{"formula": "Pt2IBr3", "sg": "P1", "xc": "DFT-PBEsol", "energy of formation [eV per atom]": -0.34}
{"formula": "BaSiP2O8", "sg": "C2/m", "xc": "DFT-r2SCAN", "lattice constant a [Å]": 7.903, "lattice constant b [Å]": 4.974, "lattice constant c [Å]": 7.658, "density [g/cm³]": 3.934, "mean distance to the nearest neighbour [Å]": 1.650, "β of the conventional cell [°]": 94.72}
{"formula": "ordered In0.25Al0.75P0.75As0.25", "sg": "Amm2", "xc": "DFT-r2SCAN", "volume [Å³ per atom]": 22.3}
{"formula": "SrPbAlTaO6", "sg": "F-43m", "xc": "QSGW", "theoretical band gap [eV]": 5.61}
{"formula": "HfPdPb", "sg": "F-43m", "xc": "rSCAN", "energy of formation [eV per atom]": -0.54}
{"formula": "ordered Mg0.2Zn0.8Te0.8S0.2", "sg": "I-4", "xc": "PET-MAD-S 1.6 (machine-learned potential)", "lowest optical phonon at the zone centre (negative if imaginary) [cm⁻¹]": 65.18}
{"formula": "ordered Cs0.5K0.5NaSe", "sg": "P4mm", "xc": "DFT-PBEsol", "elastic Debye temperature [K]": 176.9}
{"formula": "BaCaZnBi2", "sg": "Cmc21", "case": "+1% (001) biaxial strain", "xc": "DFT-PBEsol", "lowest optical phonon at the zone centre (negative if imaginary) [cm⁻¹]": 39.38}
{"formula": "MgF2", "sg": "Pa-3", "xc": "rSCAN", "remark": "doubtful: it includes the strain energy of another functional's geometry", "energy relative to the rutile structure [meV/atom]": 53.16}
{"formula": "ordered LiAl0.5Ga0.5I4", "sg": "C2", "case": "under uniaxial strain of +1.5% in the [001] direction, other dimensions fixed", "xc": "DFT-PBEsol", "lowest optical phonon at the zone centre (negative if imaginary) [cm⁻¹]": 21.50, "mean electronic relative permittivity": 3.737, "long-wavelength refractive index (mean over directions)": 1.933}
{"formula": "W2RhC", "sg": "P63/mmc", "xc": "DFT-r2SCAN", "resistivity from phonons at 300 K (in the basal plane) [μΩ cm]": 25.70, "resistivity from phonons at 300 K (along c) [μΩ cm]": 26.65, "electron-phonon coupling constant λ": 0.729, "electrons' mean free path at 300 K [nm]": 3.429}
{"formula": "ordered Mg0.5Hg0.5SnSe2", "sg": "P2/m", "xc": "DFT-r2SCAN", "density of states within about 0.2 eV of the Fermi level [states/eV per atom]": 0.209}